| Formula | Theory | Remark | Adsorption energy vs. the gas-phase atom in the incorporated or restructured geometry [eV] |
|---|---|---|---|
| single Ta adatom on clean GaN(10-10) | r2SCAN+rVV10 | this method missed its lab check on metal adatoms; one such structure, met by chance | -7.602 |